Simulation summary

## lithium europium tetraphosphate (LiEuP4O12) [C2/c]
r2SCAN meta-GGA results
main component V_zz of the EFG tensor at Li: -0.143 ×10²¹ V/m²
Li-site field-gradient asymmetry parameter: 0.34
magnitude of C_Q(Li): 0.138 MHz
highest NQR transition frequency for Li: 0.070 MHz

## Na2AlCrO4 [P2/m]
r2SCAN+U results
main component V_zz of the EFG tensor at Al: 0.79 ×10²¹ V/m²
Al-site field-gradient asymmetry parameter: 0.06
magnitude of C_Q(Al): 2.79 MHz
highest NQR transition frequency for Al: 0.837 MHz
main component V_zz of the EFG tensor at Cr: 1.14 ×10²¹ V/m²
Cr-site field-gradient asymmetry parameter: 0.82

## GaSbO3 [R-3]
r2SCAN+rVV10 results
main component V_zz of the EFG tensor at Ga: 0.85 ×10²¹ V/m²
Ga-site field-gradient asymmetry parameter: 0.00
magnitude of C_Q(Ga): 3.53 MHz
highest NQR transition frequency for Ga: 1.76 MHz
main component V_zz of the EFG tensor at Sb: -35.4 ×10²¹ V/m²
Sb-site field-gradient asymmetry parameter: 0.00

## Pd2InSe3 [P-3m1]
r2SCAN meta-GGA results
main component V_zz of the EFG tensor at In: -6.98 ×10²¹ V/m²
In-site field-gradient asymmetry parameter: 0.00
magnitude of C_Q(In): 130 MHz
highest NQR transition frequency for In: 21.7 MHz
main component V_zz of the EFG tensor at Se: -4.93 ×10²¹ V/m²
Se-site field-gradient asymmetry parameter: 0.40

## Ni6Pt2Sb [P-1]
r2SCAN meta-GGA results
main component V_zz of the EFG tensor at Sb: -7.85 ×10²¹ V/m²
Sb-site field-gradient asymmetry parameter: 0.75
magnitude of C_Q(Sb): 103 MHz
highest NQR transition frequency for Sb: 28.4 MHz

## NH4B3O5 [C2/c]
r2SCAN meta-GGA results
main component V_zz of the EFG tensor at N: 0.97 ×10²¹ V/m²
N-site field-gradient asymmetry parameter: 0.63
magnitude of C_Q(N): 0.478 MHz
highest NQR transition frequency for N: 0.434 MHz

## Ca3RhAg [Fmmm]
r2SCAN meta-GGA results
main component V_zz of the EFG tensor at Rh: -9.87 ×10²¹ V/m²
Rh-site field-gradient asymmetry parameter: 0.81
main component V_zz of the EFG tensor at Ag: 3.98 ×10²¹ V/m²
Ag-site field-gradient asymmetry parameter: 0.02

## Rb6ZnS4 [P6_3mc]
r2SCAN+rVV10 results
main component V_zz of the EFG tensor at Zn: 0.135 ×10²¹ V/m²
Zn-site field-gradient asymmetry parameter: 0.00
magnitude of C_Q(Zn): 0.398 MHz
highest NQR transition frequency for Zn: 0.119 MHz

## MgNi2PdN [P4/mmm]
r2SCAN meta-GGA results
main component V_zz of the EFG tensor at Mg: -1.90 ×10²¹ V/m²
Mg-site field-gradient asymmetry parameter: 0.00
magnitude of C_Q(Mg): 9.14 MHz
highest NQR transition frequency for Mg: 2.74 MHz
main component V_zz of the EFG tensor at Ni: 4.00 ×10²¹ V/m²
Ni-site field-gradient asymmetry parameter: 0.25

## YPt2GaGe [P4/nmm]
r2SCAN meta-GGA results
main component V_zz of the EFG tensor at Y: 3.85 ×10²¹ V/m²
Y-site field-gradient asymmetry parameter: 0.00
main component V_zz of the EFG tensor at Ga: -2.03 ×10²¹ V/m²
Ga-site field-gradient asymmetry parameter: 0.00
magnitude of C_Q(Ga): 8.39 MHz
highest NQR transition frequency for Ga: 4.20 MHz

## Ba4SiAs4 [P4_2/nmc]
r2SCAN+rVV10 results
main component V_zz of the EFG tensor at Ba: 5.34 ×10²¹ V/m²
Ba-site field-gradient asymmetry parameter: 0.97
magnitude of C_Q(Ba): 30.5 MHz
highest NQR transition frequency for Ba: 17.4 MHz
main component V_zz of the EFG tensor at Si: 0.17 ×10²¹ V/m²
Si-site field-gradient asymmetry parameter: 0.00

## RbZnInCl6 [P-31c]
r2SCAN+rVV10 results
main component V_zz of the EFG tensor at Rb: -3.40 ×10²¹ V/m²
Rb-site field-gradient asymmetry parameter: 0.00
magnitude of C_Q(Rb): 11.0 MHz
highest NQR transition frequency for Rb: 5.49 MHz
main component V_zz of the EFG tensor at Zn: -0.061 ×10²¹ V/m²
Zn-site field-gradient asymmetry parameter: 0.00

## BiSF [P63mc]
r2SCAN meta-GGA results
main component V_zz of the EFG tensor at Bi: -10.7 ×10²¹ V/m²
Bi-site field-gradient asymmetry parameter: 0.00
magnitude of C_Q(Bi): 109 MHz
highest NQR transition frequency for Bi: 18.1 MHz
main component V_zz of the EFG tensor at S: -2.10 ×10²¹ V/m²
S-site field-gradient asymmetry parameter: 0.00

## WMo3Te2Se6 [P3m1]
r2SCAN+rVV10 results
main component V_zz of the EFG tensor at W: -19.1 ×10²¹ V/m²
W-site field-gradient asymmetry parameter: 0.00

## RbAgTc2O8 [C2/m]
r2SCAN meta-GGA results
main component V_zz of the EFG tensor at Tc: -2.82 ×10²¹ V/m²
Tc-site field-gradient asymmetry parameter: 0.58
magnitude of C_Q(Tc): 8.81 MHz
highest NQR transition frequency for Tc: 1.43 MHz

## NdFeSi2 [Cmcm]
r2SCAN meta-GGA results
main component V_zz of the EFG tensor at Fe: -1.15 ×10²¹ V/m²
Fe-site field-gradient asymmetry parameter: 0.38

## MgCuIn [Pnma]
r2SCAN meta-GGA results
main component V_zz of the EFG tensor at Mg: 1.54 ×10²¹ V/m²
Mg-site field-gradient asymmetry parameter: 0.87
magnitude of C_Q(Mg): 7.43 MHz
highest NQR transition frequency for Mg: 2.01 MHz
main component V_zz of the EFG tensor at Cu: 0.90 ×10²¹ V/m²
Cu-site field-gradient asymmetry parameter: 0.54

## Cu6TiMoSe8 [P-42m]
r2SCAN meta-GGA results
main component V_zz of the EFG tensor at Ti: 0.31 ×10²¹ V/m²
Ti-site field-gradient asymmetry parameter: 0.00
magnitude of C_Q(Ti): 1.83 MHz
highest NQR transition frequency for Ti: 0.393 MHz
main component V_zz of the EFG tensor at Mo: -2.90 ×10²¹ V/m²
Mo-site field-gradient asymmetry parameter: 0.00

## AgCuSnSe4 [Imma]
r2SCAN meta-GGA results
main component V_zz of the EFG tensor at Ag: -4.05 ×10²¹ V/m²
Ag-site field-gradient asymmetry parameter: 0.67
main component V_zz of the EFG tensor at Cu: 2.79 ×10²¹ V/m²
Cu-site field-gradient asymmetry parameter: 0.10
magnitude of C_Q(Cu): 14.8 MHz
highest NQR transition frequency for Cu: 7.43 MHz

## CaZr2Pt2 [I4/mmm]
r2SCAN meta-GGA results
main component V_zz of the EFG tensor at Ca: 1.38 ×10²¹ V/m²
Ca-site field-gradient asymmetry parameter: 0.00
magnitude of C_Q(Ca): 1.36 MHz
highest NQR transition frequency for Ca: 0.292 MHz
main component V_zz of the EFG tensor at Zr: 8.66 ×10²¹ V/m²
Zr-site field-gradient asymmetry parameter: 0.00

## ZrRhIrGa [I-4m2]
r2SCAN meta-GGA results
main component V_zz of the EFG tensor at Zr: -1.07 ×10²¹ V/m²
Zr-site field-gradient asymmetry parameter: 0.00
magnitude of C_Q(Zr): 4.56 MHz
highest NQR transition frequency for Zr: 1.37 MHz
main component V_zz of the EFG tensor at Rh: 2.87 ×10²¹ V/m²
Rh-site field-gradient asymmetry parameter: 0.00

## TiIrSn [Pnma]
r2SCAN meta-GGA results
main component V_zz of the EFG tensor at Ti: 1.71 ×10²¹ V/m²
Ti-site field-gradient asymmetry parameter: 0.54
magnitude of C_Q(Ti): 10.2 MHz
highest NQR transition frequency for Ti: 2.13 MHz
main component V_zz of the EFG tensor at Sn: 6.17 ×10²¹ V/m²
Sn-site field-gradient asymmetry parameter: 0.50

## CsTl(SeO4)2 [R-3]
r2SCAN meta-GGA results
main component V_zz of the EFG tensor at Cs: 7.29 ×10²¹ V/m²
Cs-site field-gradient asymmetry parameter: 0.00
magnitude of C_Q(Cs): 0.605 MHz
highest NQR transition frequency for Cs: 0.130 MHz
main component V_zz of the EFG tensor at Tl: -3.95 ×10²¹ V/m²
Tl-site field-gradient asymmetry parameter: 0.00

## Li4ZnH6 [Cc]
r2SCAN meta-GGA results
main component V_zz of the EFG tensor at Zn: 1.43 ×10²¹ V/m²
Zn-site field-gradient asymmetry parameter: 0.77
magnitude of C_Q(Zn): 4.23 MHz
highest NQR transition frequency for Zn: 1.16 MHz

## Mg8RhBi2 [C2/m]
r2SCAN meta-GGA results
main component V_zz of the EFG tensor at Rh: -2.16 ×10²¹ V/m²
Rh-site field-gradient asymmetry parameter: 0.15
main component V_zz of the EFG tensor at Bi: -7.49 ×10²¹ V/m²
Bi-site field-gradient asymmetry parameter: 0.97
magnitude of C_Q(Bi): 76.4 MHz
highest NQR transition frequency for Bi: 11.7 MHz

## Sc3RuIn3Sn2 [P-62m]
r2SCAN meta-GGA results
main component V_zz of the EFG tensor at Sn: -8.98 ×10²¹ V/m²
Sn-site field-gradient asymmetry parameter: 0.00

## SrPdCuSb2 [I-4m2]
r2SCAN meta-GGA results
main component V_zz of the EFG tensor at Sr: -0.63 ×10²¹ V/m²
Sr-site field-gradient asymmetry parameter: 0.00
magnitude of C_Q(Sr): 4.62 MHz
highest NQR transition frequency for Sr: 0.769 MHz
main component V_zz of the EFG tensor at Cu: -0.53 ×10²¹ V/m²
Cu-site field-gradient asymmetry parameter: 0.00

## SrTeO3·H2O [P2_1/c]
r2SCAN+rVV10 results
main component V_zz of the EFG tensor at Sr: 4.66 ×10²¹ V/m²
Sr-site field-gradient asymmetry parameter: 0.50
magnitude of C_Q(Sr): 34.4 MHz
highest NQR transition frequency for Sr: 5.61 MHz
main component V_zz of the EFG tensor at Te: -45.5 ×10²¹ V/m²
Te-site field-gradient asymmetry parameter: 0.07

## Y6RhO12 [R-3]
r2SCAN meta-GGA results
main component V_zz of the EFG tensor at Y: -13.2 ×10²¹ V/m²
Y-site field-gradient asymmetry parameter: 0.36
main component V_zz of the EFG tensor at Rh: 1.94 ×10²¹ V/m²
Rh-site field-gradient asymmetry parameter: 0.03

## PbCdAs2O7 [P-1]
r2SCAN meta-GGA results
main component V_zz of the EFG tensor at Pb: -9.52 ×10²¹ V/m²
Pb-site field-gradient asymmetry parameter: 0.66
main component V_zz of the EFG tensor at Cd: 7.68 ×10²¹ V/m²
Cd-site field-gradient asymmetry parameter: 0.42

## C15H11NS [Cmc2_1]
r2SCAN+rVV10 results
main component V_zz of the EFG tensor at N: -11.0 ×10²¹ V/m²
N-site field-gradient asymmetry parameter: 0.12
magnitude of C_Q(N): 5.42 MHz
highest NQR transition frequency for N: 4.22 MHz
main component V_zz of the EFG tensor at S: -23.4 ×10²¹ V/m²
S-site field-gradient asymmetry parameter: 0.73

## Ta7W [R-3m]
r2SCAN meta-GGA results
main component V_zz of the EFG tensor at W: -2.84 ×10²¹ V/m²
W-site field-gradient asymmetry parameter: 0.00